{"formula": "gaseous WO2H⁻", "case": "singlet, anion of: hydridodioxotungsten", "xc": "ωB97X-D3(BJ)", "remark": "a ground state's spin is unsure", "W-O distance (center to ligand) [Å]": 1.740, "W-H distance [Å]": 1.800, "H-W-O angle [degrees]": 120, "O-W-O angle [degrees]": 120}